Simulation summary

Ga_As substitutional defect near the Al2O3/In0.5Ga0.5As(001) interface (cation-terminated In0.5Ga0.5As face), distance into In0.5Ga0.5As from interface 1 of 2.6 Å, interface 1 being the upper (001) face of In0.5Ga0.5As with cation termination, against Al2O3, neighbours 2 Ga + 2 In; HISS (remark: one site in one model; includes a wider rearrangement of the stack; not converged with the cell's size; its depth differs with its charge; the same calculation in HSE06 missed its lab check); transition level above valence band of In0.5Ga0.5As (+2/0): 0.28 eV
In at the P site near the interface of pseudomorphic In0.5Ga0.5As on an InP(001) substrate, depth 8.1 Å in InP from interface 1, 4 In nearest neighbours; r²SCAN (remark: one site in one model; one charge is only metastable; the same calculation in HSE06 missed its lab check); transition level above valence band of In0.5Ga0.5As (+1/0): -0.04 eV; transition level above valence band of In0.5Ga0.5As (0/-1): 0.27 eV; transition level above valence band of In0.5Ga0.5As (-1/-2): 0.69 eV